First-principles data

[PET-OMat-S (machine-learned potential)] CaZn3Al in I4mm: elastic stiffness constant C44 = 17.15 GPa, Voigt-Reuss-Hill Poisson ratio ν_VRH = 0.348, v_L (polycrystal) = 4.165 km/s, polycrystalline shear wave velocity = 2.011 km/s, Θ_D (elastic) = 249.1 K